Simulation summary

Within optB86b-vdW, Hf7C3 [R-3m] is found to have a N(E) within ~0.4 eV of EF of 0.612 states/eV per atom.
Within optB88-vdW, Sc2IrCu [P4/mmm] is found to have a N(E) within ~0.4 eV of EF of 0.630 states/eV per atom.
Within PBEsol, AuCu2GaS4 [I-42m] is found to have a N(E) within ~0.4 eV of EF of 0.564 states/eV per atom.
The neutral V_{Hf} defect (4-fold site) in Hf5IrGa2 [Fmmm] (32-atom cell) was studied in PBEsol, where its N(E) within ~0.4 eV of EF equals 0.986 states/eV per atom.